Simulation summary

RPBE on rescaled r2SCAN geometries predicts that a freestanding 1.02 nm (100) film of cubic Al3Sc [Pm-3m] (5 atomic planes, Al termination on each side, ordered H adsorption on the top surface at 6 atoms nm⁻²) (remark: not checked against measurements) has an adsorption energy per H atom (against ½ H2, negative if bound, without zero-point energy) of 0.09 eV.
PBEsol on rescaled r2SCAN geometries gives a freestanding 0.75 nm (110) film of cubic CoSi2 [Fm-3m] (4 atomic layers thick, top surface covered by an ordered hydrogen overlayer at 5 atoms nm⁻²) (remark: not checked against measurements) an adsorption energy per H atom (against ½ H2, negative if bound, without zero-point energy) of -0.44 eV.